Simulation summary

According to r²SCAN, B on Ga's site next to Li on Ga's site in wurtzite GaN [P63mc] (charge -1, C1 symmetry, local vibrational mode: the 5th highest of 9, in a phonon gap) (remark: its lab check passed, but had no case like this) has a Δω_harm (¹¹B→¹⁰B at defect B) of 4.2 1/cm.
At the r²SCAN level, Ca on Y's site next to N on O's site in cubic Y2O3 [Ia-3] (charge +3, C1 symmetry, local vibrational mode: the highest of 3) (remark: its lab check passed, but had no case like this) shows a Δω_harm (¹⁴N → ¹⁵N at the defect N) of -21.4 1/cm.
According to r²SCAN, the Li–Ga complex (Li_i–Ga_As) in cubic gallium arsenide (charge -1, C3v symmetry, local vibrational mode: the 3rd highest of 3, mostly of atoms other than the defect's Li) (remark: may lie within the host's longitudinal optical band) has an isotope shift Δω of the harmonic mode frequency for the ⁶Li defect relative to the ⁷Li defect of 1.1 1/cm.
At the r²SCAN level, the Si–C complex (SiC–CSi) in 4H-silicon carbide (4H polytype, charge +1, Cs symmetry, local vibrational mode: the 5th highest of 5, mostly of atoms other than the defect's C and Si, in a phonon gap) (remark: its lab check passed, but had no case like this) shows a ²⁸Si→³⁰Si isotope shift of the harmonic frequency for the defect's Si atom of -0.5 1/cm.
At the r²SCAN level, the Ti–C complex (TiMo–CS) in 2H-molybdenum disulfide [P63/mmc] (2H polytype, at the measured lattice, charge 0, Cs symmetry, local vibrational mode: the 3rd highest of 3) (remark: may lie within the host's longitudinal optical band) shows a Δω_harm (¹²C→¹³C at defect C) of -10.9 1/cm and a harmonic ν̃(⁴⁶Ti) − ν̃(⁴⁸Ti) with one Ti 2.06 Å from the defect's C substituted of 1.7 1/cm.
According to r²SCAN, a N-on-Al antisite (NAl) in 2H-aluminum nitride (charge +3, Cs symmetry, local vibrational mode: the highest of 2, mainly a stretch of N-N) has a Δω_harm (¹⁴N → ¹⁵N at the defect N) of -24.5 1/cm and a change in harmonic vibrational wavenumber when one ¹⁴N lying 1.34 Å from the defect's nitrogen is replaced by ¹⁵N of -8.0 1/cm.